Computed values

| Compound | Symmetry | Case | Functional | Remark | Result |
|---|---|---|---|---|---|
| TiN | Fm-3m | open step along [11-2] on the Ti-ended (111) surface, unreconstructed, one layer high, from the vicinal (375) surface with terraces 7.4 Å wide, second lowest-energy edge termination in PBEsol at midway chemical potentials, whose least coordinated atom is Ti with 2 neighbours, stoichiometric | RPBE on rescaled PBEsol geometries | the same calculation in r2SCAN+rVV10 missed its lab check; the unreconstructed terrace may be unstable against steps | step formation energy per period 464 meV; step formation energy per length 88.5 meV/Å |
| gaseous Ir(HCOO)Cl2 | - | - | ωB97X-D3(BJ) | - | dipole moment 3.21 D |
| α-Al2O3 | R-3c | Y on Al's site next to Zn on Al's site, charge 0, spin 1/2, about C1 symmetry, nucleus: O with 4 Al at 1.86 to 2.00 Å, 2.48 Å from the atom with the most spin | r2SCAN on HSE06 geometries | the sign means little, as η is near 1 | quadrupole coupling eQVzz/h of ¹⁷O 1.07 MHz |
| cubic Y2O3 | Ia-3 | substitutional Al on the Y site next to substitutional N on the O site, charge +2, C1 symmetry, atom: the defect's N, with 1 O, 1 Al and 1 Y as neighbours | DFT (r2SCAN) | - | on-site force constant (stiffest axis, with all other atoms held) 26.4 eV/Å²; on-site force constant (middle axis, with all other atoms held) 18.5 eV/Å²; on-site force constant (softest axis, with all other atoms held) 4.47 eV/Å² |